DFT results

Formula	Space group	Functional	Result
tetragonal Na4OIBr	#107	r2SCAN shifted to the HSE06 gap	long-wavelength index of refraction 1.73; high-frequency relative permittivity 2.99; index of refraction at 589 nm 1.77; birefringence in the long-wavelength limit 0.000; double refraction for 589 nm light 0.000; reciprocal dispersive power 24
trigonal CdAgNaSe2	#156	r2SCAN+rVV10 shifted to the HSE06 gap	long-wavelength index of refraction 2.59; high-frequency relative permittivity 6.69; index of refraction at 589 nm 2.68; birefringence in the long-wavelength limit 0.026; double refraction for 589 nm light 0.044; direct-transition absorption onset at α = 1 × 10⁴ cm⁻¹ 0.81 eV
orthorhombic Bi2SrSe4	#63	r2SCAN shifted to the HSE06 gap + SOC	long-wavelength index of refraction 3.95; high-frequency relative permittivity 15.6; index of refraction at 589 nm 4.38; birefringence in the long-wavelength limit 0.360; double refraction for 589 nm light 0.230; direct-transition absorption onset at α = 1 × 10⁴ cm⁻¹ 0.66 eV
tetragonal AcCa2NaO4	#139	r2SCAN shifted to the HSE06 gap + SOC	long-wavelength index of refraction 1.84; high-frequency relative permittivity 3.39; index of refraction at 589 nm 1.87; birefringence in the long-wavelength limit 0.006; double refraction for 589 nm light 0.007; reciprocal dispersive power 40
monoclinic Mn4Cs3P12O36	#8	r2SCAN+U shifted to the HSE06 gap	long-wavelength index of refraction 1.62; high-frequency relative permittivity 2.61; index of refraction at 589 nm 1.78; birefringence in the long-wavelength limit 0.108; double refraction for 589 nm light 0.509; direct-transition absorption onset at α = 1 × 10⁴ cm⁻¹ 1.53 eV
monoclinic GdRb3F6	#12	r2SCAN shifted to the HSE06 gap	long-wavelength index of refraction 1.42; high-frequency relative permittivity 2.01; index of refraction at 589 nm 1.42; birefringence in the long-wavelength limit 0.003; double refraction for 589 nm light 0.004; reciprocal dispersive power 98
K2AgSbS4	Pnn2	r2SCAN+rVV10 shifted to the HSE06 gap	long-wavelength index of refraction 2.21; high-frequency relative permittivity 4.90; index of refraction at 589 nm 2.38; birefringence in the long-wavelength limit 0.094; double refraction for 589 nm light 0.099; direct-transition absorption onset at α = 1 × 10⁴ cm⁻¹ 2.48 eV
monoclinic Cd2BaK2O4	#12	r2SCAN shifted to the HSE06 gap	long-wavelength index of refraction 1.86; high-frequency relative permittivity 3.47; index of refraction at 589 nm 1.93; birefringence in the long-wavelength limit 0.189; double refraction for 589 nm light 0.220; reciprocal dispersive power 14
monoclinic NpTh2N5	#15	r2SCAN shifted to the HSE06 gap + SOC	long-wavelength index of refraction 2.97; high-frequency relative permittivity 8.81; index of refraction at 589 nm 3.36; birefringence in the long-wavelength limit 0.162; double refraction for 589 nm light 0.202; direct-transition absorption onset at α = 1 × 10⁴ cm⁻¹ 1.69 eV
triclinic AlHg2KBr4	#1	r2SCAN+rVV10 shifted to the HSE06 gap	long-wavelength index of refraction 2.05; high-frequency relative permittivity 4.21; index of refraction at 589 nm 2.29; birefringence in the long-wavelength limit 0.372; double refraction for 589 nm light 0.813; direct-transition absorption onset at α = 1 × 10⁴ cm⁻¹ 2.40 eV
rhombohedral Ba10N5ClF4	#166	r2SCAN shifted to the HSE06 gap	long-wavelength index of refraction 2.17; high-frequency relative permittivity 4.73; index of refraction at 589 nm 2.41; birefringence in the long-wavelength limit 0.009; double refraction for 589 nm light 0.064; direct-transition absorption onset at α = 1 × 10⁴ cm⁻¹ 2.13 eV
monoclinic MgCe2Cs2Se6	#12	r2SCAN+rVV10 shifted to the HSE06 gap	long-wavelength index of refraction 2.38; high-frequency relative permittivity 5.68; index of refraction at 589 nm 2.92; birefringence in the long-wavelength limit 0.258; double refraction for 589 nm light 0.683; direct-transition absorption onset at α = 1 × 10⁴ cm⁻¹ 2.17 eV
tetragonal Cd2GeSe4	#121	r2SCAN+rVV10 shifted to the HSE06 gap	long-wavelength index of refraction 2.51; high-frequency relative permittivity 6.29; index of refraction at 589 nm 2.74; birefringence in the long-wavelength limit 0.072; double refraction for 589 nm light 0.083; direct-transition absorption onset at α = 1 × 10⁴ cm⁻¹ 2.40 eV
tetragonal Zn2PuLaAs2O2	#99	r2SCAN shifted to the HSE06 gap	long-wavelength index of refraction 3.11; high-frequency relative permittivity 9.66; index of refraction at 589 nm 3.36; birefringence in the long-wavelength limit 0.249; double refraction for 589 nm light 0.202; direct-transition absorption onset at α = 1 × 10⁴ cm⁻¹ 1.27 eV
monoclinic SbH3C2O4F6	#9	r2SCAN+rVV10 shifted to the HSE06 gap	long-wavelength index of refraction 1.50; high-frequency relative permittivity 2.26; index of refraction at 589 nm 1.51; birefringence in the long-wavelength limit 0.159; double refraction for 589 nm light 0.168; reciprocal dispersive power 65
monoclinic CuTlNaBr3	#11	r2SCAN+rVV10 shifted to the HSE06 gap	long-wavelength index of refraction 1.96; high-frequency relative permittivity 3.84; index of refraction at 589 nm 2.02; birefringence in the long-wavelength limit 0.036; double refraction for 589 nm light 0.046; reciprocal dispersive power 22
orthorhombic Pb4IF7	#63	r2SCAN shifted to the HSE06 gap + SOC	long-wavelength index of refraction 2.05; high-frequency relative permittivity 4.22; index of refraction at 589 nm 2.14; birefringence in the long-wavelength limit 0.055; double refraction for 589 nm light 0.077; reciprocal dispersive power 16
CuGeF6	P-1	r2SCAN shifted to the HSE06 gap	long-wavelength index of refraction 1.46; high-frequency relative permittivity 2.14; index of refraction at 589 nm 1.47; birefringence in the long-wavelength limit 0.037; double refraction for 589 nm light 0.040; reciprocal dispersive power 80
rhombohedral LuKPo2	#166	r2SCAN shifted to the HSE06 gap + SOC	long-wavelength index of refraction 2.86; high-frequency relative permittivity 8.16; index of refraction at 589 nm 3.93; birefringence in the long-wavelength limit 0.300; double refraction for 589 nm light 0.897; direct-transition absorption onset at α = 1 × 10⁴ cm⁻¹ 1.50 eV
trigonal ZrH2P2O6	#164	r2SCAN+rVV10 shifted to the HSE06 gap	long-wavelength index of refraction 1.70; high-frequency relative permittivity 2.90; index of refraction at 589 nm 1.72; birefringence in the long-wavelength limit 0.066; double refraction for 589 nm light 0.070; reciprocal dispersive power 49
rhombohedral MnZnLa2O6	#148	r2SCAN+U shifted to the HSE06 gap	long-wavelength index of refraction 2.30; high-frequency relative permittivity 5.29; index of refraction at 589 nm 2.40; birefringence in the long-wavelength limit 0.052; double refraction for 589 nm light 0.058; reciprocal dispersive power 17
CsInP2O7	P21/c	r2SCAN shifted to the HSE06 gap	long-wavelength index of refraction 1.61; high-frequency relative permittivity 2.59; index of refraction at 589 nm 1.62; birefringence in the long-wavelength limit 0.010; double refraction for 589 nm light 0.010; reciprocal dispersive power 73
orthorhombic Hf2CoSrN4	#63	r2SCAN shifted to the HSE06 gap	long-wavelength index of refraction 3.29; high-frequency relative permittivity 10.9; index of refraction at 589 nm 3.08; birefringence in the long-wavelength limit 0.479; double refraction for 589 nm light 0.456; direct-transition absorption onset at α = 1 × 10⁴ cm⁻¹ 1.56 eV
C17H13F4NO	P-1	r2SCAN+rVV10 shifted to the HSE06 gap	long-wavelength index of refraction 1.79; high-frequency relative permittivity 3.21; index of refraction at 589 nm 1.86; birefringence in the long-wavelength limit 0.486; double refraction for 589 nm light 0.608; reciprocal dispersive power 13
tetragonal SnAl2Te	#122	r2SCAN+rVV10 shifted to the HSE06 gap	long-wavelength index of refraction 3.30; high-frequency relative permittivity 10.9; index of refraction at 589 nm 4.30; birefringence in the long-wavelength limit 0.032; double refraction for 589 nm light 0.196; direct-transition absorption onset at α = 1 × 10⁴ cm⁻¹ 1.97 eV
triclinic Ga2ZnTe3Se	#1	r2SCAN+rVV10 shifted to the HSE06 gap	long-wavelength index of refraction 2.90; high-frequency relative permittivity 8.41; index of refraction at 589 nm 3.38; birefringence in the long-wavelength limit 0.076; double refraction for 589 nm light 0.258; direct-transition absorption onset at α = 1 × 10⁴ cm⁻¹ 2.10 eV
orthorhombic VSm7O4Se8	#55	r2SCAN shifted to the HSE06 gap	long-wavelength index of refraction 2.39; high-frequency relative permittivity 5.73; index of refraction at 589 nm 2.50; birefringence in the long-wavelength limit 0.158; double refraction for 589 nm light 0.195; direct-transition absorption onset at α = 1 × 10⁴ cm⁻¹ 3.27 eV
NaCuThTe3	Cmcm	r2SCAN+rVV10 shifted to the HSE06 gap	long-wavelength index of refraction 2.87; high-frequency relative permittivity 8.25; index of refraction at 589 nm 3.44; birefringence in the long-wavelength limit 0.181; double refraction for 589 nm light 0.176; direct-transition absorption onset at α = 1 × 10⁴ cm⁻¹ 1.89 eV
orthorhombic GaCu2ErSr2O7	#46	r2SCAN shifted to the HSE06 gap	long-wavelength index of refraction 2.10; high-frequency relative permittivity 4.41; index of refraction at 589 nm 2.22; birefringence in the long-wavelength limit 0.312; double refraction for 589 nm light 0.434; reciprocal dispersive power 10
spinel Cr4InAgS8	-	r2SCAN shifted to the HSE06 gap	long-wavelength index of refraction 2.89; high-frequency relative permittivity 8.36; index of refraction at 589 nm 3.46; direct-transition absorption onset at α = 1 × 10⁴ cm⁻¹ 2.04 eV; calculated offset of the absorption onset above the band gap 0.75 eV; direct-transition absorption onset at α = 10 × 10⁴ cm⁻¹ 2.34 eV
rhombohedral GdSiTe3	#148	r2SCAN+rVV10 shifted to the HSE06 gap	long-wavelength index of refraction 2.90; high-frequency relative permittivity 8.41; index of refraction at 589 nm 3.47; birefringence in the long-wavelength limit 0.310; double refraction for 589 nm light 0.583; direct-transition absorption onset at α = 1 × 10⁴ cm⁻¹ 1.73 eV
K2Y4Sn2S11	P4/ncc	r2SCAN+rVV10 shifted to the HSE06 gap	long-wavelength index of refraction 2.25; high-frequency relative permittivity 5.05; index of refraction at 589 nm 2.38; birefringence in the long-wavelength limit 0.030; double refraction for 589 nm light 0.026; direct-transition absorption onset at α = 1 × 10⁴ cm⁻¹ 3.21 eV